According to r2SCAN on r2SCAN+rVV10 geometries, a surface Rh atom (bonded to H and 9 Rh; level with the adsorbate-free surface's top heavy atom; one of 4 alike) beside reacted H2 (split into 2 × H (on Rh)) on clean (111) surface of rhodium (adsorbed at an areal density of 1.01/nm²) (remark: other products may be lower) has a Q<sub>Bader</sub> of Rh (ground state) of 0.01 e and a final-state partial charge on Rh from Bader analysis, including the charge of the core hole of -0.11 e.